Computed values

crystal; symmetry; functional; remark; electrons' part of the Pockels coefficient (r33) [pm/V]; electrons' part of the Pockels coefficient (r51) [pm/V]; electrons' part of the Pockels coefficient (r13) [pm/V]; electrons' part of the Pockels coefficient (r22) [pm/V]
RbIO3; R3m, rhombohedral; r2SCAN meta-GGA; signs depend on the cell's orientation; -2.98; -2.61; -2.25; 1.36